Computed values

transition-state theory on r²SCAN+rVV10 (no better than guessing on published processes) predicts that the initial uptake of MoCl5 after the inhibitor hexafluoroacetylacetone (enol) (100 Pa; a full layer wherever it stays) on bare Mo(110) as against amorphous SiO2 with 4.1 × 10¹⁴ OH/cm² (precursor gas at 10 Pa) (remark: this method missed its lab check on sticking probabilities; first steps on ideal surfaces, not a film's selectivity; one patch of a glass that a learned potential made; the slab has a lower form; this approach missed its lab check on selectivity; uptake on Mo(110) is rough; uptake on SiO2 may be too low) has a log10[uptake rate on Mo(110) / uptake rate on SiO2] at 250 °C of -6.1.